compound & space group & case & functional & remark & result \\
\hline
ZrPtSSe$_{3}$ & - & free-standing 2D crystal & BLYP & doubtful & CBM depth below vacuum 4.64 eV \\
LaAl$_{2}$Si$_{2}$ & P$\bar{3}$m1, No. 164 & neutral interstitial Al ($\mathrm{Al_{i}}$), 45-atom cell & r2SCAN meta-GGA & - & electronic density of states near the Fermi level (within about 0.4 eV) 0.327 states/eV per atom \\
CsRbCd$_{2}$As$_{2}$ & P4mm, No. 99 & - & r2SCAN meta-GGA & - & bulk elastic modulus 22 GPa \\
Ti$_{2}$Ni$_{2}$CuAl$_{5}$ & P4/mbm, No. 127 & (100) facet, 17.4 Å film & r2SCAN meta-GGA & - & electronic density of states near the Fermi level (within about 0.2 eV) 0.458 states/eV per atom \\
Hf3Ir2RhAl3 & P-62m & - & r²SCAN+rVV10 & - & calculated E$_{gap}$ 0.00 eV \\
Zr$_{2}$TiMoC$_{4}$ & P$\bar{1}$, No. 2 & Ge at the C position ($\mathrm{Ge_{C}}$) (next to 2 Mo, 1 Ti and 3 Zr), 1 in 16 & GGA-PBEsol & - & substitutional energy 2.36 eV \\
La2Pt4Ga3Al & P-4m2 & - & r2SCAN meta-GGA & - & lattice parameter a 4.320 Å; unit-cell edge length c 10.45 Å \\
Hg$_{2}$As$_{3}$Br & C2/c, No. 15 & Al at the Hg position ($\mathrm{Al_{Hg}}$), 1 in 12 & r2SCAN meta-GGA & - & lattice parameter a 8.261 Å; b 9.399 Å; unit-cell edge length c 8.258 Å; average distance from the impurity site to the 2 nearest atoms 2.503 Å; volume change per atom 1.061 % \\